Computed values

With DFT-r2SCAN, we obtain for Ni16Sc6Si7 G-phase a density of 6.38 g/cm³, an energy above competing phases of -68 meV/atom, a cohesive energy of 5.29 eV/atom and a states at Fermi level of 0.66 per eV per atom. With DFT-r2SCAN, we obtain for monoclinic Ag2Fe2MgS5 in Cm a largest atomic moment of 3.42 μB, a magnetisation of 0.00 T and a lead of parallel spins over the best other order of -391 meV per magnetic atom. Calculations on CsBeTaO4 in F-43m with DFT-HSE06 yield a theoretical least direct gap of 5.82 eV. With rev-vdW-DF2, we obtain for Mg2(OH)3Cl in Pm an energy of formation of -1.88 eV per atom. When (Mg(OH)2)3MgCl2 (phase not stated) is measured, the formation enthalpy is -3462.2 kJ/mol (298 K). With DFT-r2SCAN, we obtain for trigonal CMoW in P31m an energy of formation of -0.06 eV per atom. With HSEsol, we obtain for tetragonal As2CdInK in I-4m2 a volume of 27.2 Å³ per atom. With DFT-r2SCAN, we obtain for monoclinic O8P3Rb in C2 a density of 2.25 g/cm³, an energy above competing phases of 5 meV/atom and a cohesive energy of 5.05 eV/atom. Calculations on MnAsO4·H2O in C2/c with r2SCAN+U yield a largest atomic moment of 3.34 μB, a magnetisation of 0.00 T and a lead of parallel spins over the best other order of -6 meV per magnetic atom.